{"compound": "BaSr2As2", "space_group": "#164", "system": "temp. 600 K", "method": "r²SCAN+rVV10", "frequency below which phonons contribute 50% of κ_L in 100 nm grains [cm^-1]": 45, "frequency below which phonons contribute 90% of κ_L in 100 nm grains [cm^-1]": 130}
{"compound": "Ba2RhO3F", "space_group": "#129", "system": "temp. 300 K", "method": "r2SCAN", "frequency below which phonons contribute 50% of κ_L in 100 nm grains [cm^-1]": 71, "frequency below which phonons contribute 90% of κ_L in 100 nm grains [cm^-1]": 375}
{"compound": "LaCrOS2", "space_group": "Pnma", "system": "at 600 K", "method": "r2SCAN", "frequency below which phonons contribute 50% of κ_L in 100 nm grains [cm^-1]": 80, "frequency below which phonons contribute 90% of κ_L in 100 nm grains [cm^-1]": 240}
{"compound": "YAlTeO6", "space_group": "#163", "system": "temp. 600 K", "method": "r2SCAN", "frequency below which phonons contribute 50% of κ_L in 100 nm grains [cm^-1]": 99, "frequency below which phonons contribute 90% of κ_L in 100 nm grains [cm^-1]": 271}
{"compound": "CoMnCrO4", "space_group": "P4122", "system": "at 300 K", "method": "r²SCAN+U", "frequency below which phonons contribute 50% of κ_L in 100 nm grains [cm^-1]": 115, "frequency below which phonons contribute 90% of κ_L in 100 nm grains [cm^-1]": 291}
{"compound": "Ba6CeO8", "space_group": "#225", "system": "temp. 300 K", "method": "r2SCAN", "frequency below which phonons contribute 50% of κ_L in 100 nm grains [cm^-1]": 59, "frequency below which phonons contribute 90% of κ_L in 100 nm grains [cm^-1]": 328}
{"compound": "BaBi2Ga2O7", "space_group": "#5", "system": "temp. 300 K", "method": "r2SCAN", "frequency below which phonons contribute 50% of κ_L in 100 nm grains [cm^-1]": 38, "frequency below which phonons contribute 90% of κ_L in 100 nm grains [cm^-1]": 202}
{"compound": "BeSiAsP", "space_group": "#24", "system": "temp. 300 K", "method": "r2SCAN", "frequency below which phonons contribute 50% of κ_L in 100 nm grains [cm^-1]": 121, "frequency below which phonons contribute 90% of κ_L in 100 nm grains [cm^-1]": 205}
{"compound": "1:2 ordered perovskite Ba3MgNb2O9", "system": "temp. 300 K", "method": "r2SCAN", "frequency below which phonons contribute 50% of κ_L in 100 nm grains [cm^-1]": 87, "frequency below which phonons contribute 90% of κ_L in 100 nm grains [cm^-1]": 320}
{"compound": "PbO", "space_group": "#31", "system": "temp. 300 K", "method": "r²SCAN+rVV10", "frequency below which phonons contribute 50% of κ_L in 100 nm grains [cm^-1]": 51, "frequency below which phonons contribute 90% of κ_L in 100 nm grains [cm^-1]": 231}
{"compound": "Tb2OS2", "space_group": "#14", "system": "temp. 300 K", "method": "r2SCAN", "frequency below which phonons contribute 50% of κ_L in 100 nm grains [cm^-1]": 56, "frequency below which phonons contribute 90% of κ_L in 100 nm grains [cm^-1]": 160}
{"compound": "TiRuRhGa", "space_group": "#216", "system": "temp. 600 K", "method": "r2SCAN", "frequency below which phonons contribute 50% of κ_L in 100 nm grains [cm^-1]": 136, "frequency below which phonons contribute 90% of κ_L in 100 nm grains [cm^-1]": 212}
{"compound": "Li2ZrN2", "space_group": "#164", "system": "temp. 300 K", "method": "r2SCAN", "frequency below which phonons contribute 50% of κ_L in 100 nm grains [cm^-1]": 155, "frequency below which phonons contribute 90% of κ_L in 100 nm grains [cm^-1]": 389}
{"compound": "Zn3Al2Se6", "space_group": "#146", "system": "temp. 600 K", "method": "r2SCAN", "frequency below which phonons contribute 50% of κ_L in 100 nm grains [cm^-1]": 43, "frequency below which phonons contribute 90% of κ_L in 100 nm grains [cm^-1]": 89}
{"compound": "Cd2FeGeO4", "space_group": "#1", "system": "temp. 300 K", "method": "r²SCAN+U", "frequency below which phonons contribute 50% of κ_L in 100 nm grains [cm^-1]": 46, "frequency below which phonons contribute 90% of κ_L in 100 nm grains [cm^-1]": 187}
{"compound": "Eu5Ru2O12", "space_group": "#12", "system": "temp. 600 K", "method": "r2SCAN", "frequency below which phonons contribute 50% of κ_L in 100 nm grains [cm^-1]": 72, "frequency below which phonons contribute 90% of κ_L in 100 nm grains [cm^-1]": 289}
{"compound": "Sr4SeS3", "space_group": "#123", "system": "temp. 600 K", "method": "r²SCAN+rVV10", "frequency below which phonons contribute 50% of κ_L in 100 nm grains [cm^-1]": 76, "frequency below which phonons contribute 90% of κ_L in 100 nm grains [cm^-1]": 136}
{"compound": "La2ZnS4", "space_group": "Pnma", "system": "at 600 K", "method": "r²SCAN+rVV10", "frequency below which phonons contribute 50% of κ_L in 100 nm grains [cm^-1]": 37, "frequency below which phonons contribute 90% of κ_L in 100 nm grains [cm^-1]": 118}
{"compound": "MgGa2TeO6", "space_group": "C2/c", "system": "at 300 K", "method": "r2SCAN", "frequency below which phonons contribute 50% of κ_L in 100 nm grains [cm^-1]": 78, "frequency below which phonons contribute 90% of κ_L in 100 nm grains [cm^-1]": 209}
{"compound": "Mn2VSe6", "space_group": "#12", "system": "temp. 300 K", "method": "r²SCAN+rVV10", "frequency below which phonons contribute 50% of κ_L in 100 nm grains [cm^-1]": 53, "frequency below which phonons contribute 90% of κ_L in 100 nm grains [cm^-1]": 104}
{"compound": "ZnHfN2", "space_group": "#156", "system": "temp. 600 K", "method": "r2SCAN", "frequency below which phonons contribute 50% of κ_L in 100 nm grains [cm^-1]": 90, "frequency below which phonons contribute 90% of κ_L in 100 nm grains [cm^-1]": 208}
{"compound": "PtSn3S8", "space_group": "#166", "system": "temp. 300 K", "method": "r²SCAN+rVV10", "frequency below which phonons contribute 50% of κ_L in 100 nm grains [cm^-1]": 68, "frequency below which phonons contribute 90% of κ_L in 100 nm grains [cm^-1]": 133}
{"compound": "LiBaBS3", "space_group": "#14", "system": "temp. 300 K", "method": "r2SCAN", "frequency below which phonons contribute 50% of κ_L in 100 nm grains [cm^-1]": 37, "frequency below which phonons contribute 90% of κ_L in 100 nm grains [cm^-1]": 101}
{"compound": "SmTiO3", "space_group": "#62", "system": "temp. 600 K", "method": "r²SCAN+U", "frequency below which phonons contribute 50% of κ_L in 100 nm grains [cm^-1]": 73, "frequency below which phonons contribute 90% of κ_L in 100 nm grains [cm^-1]": 342}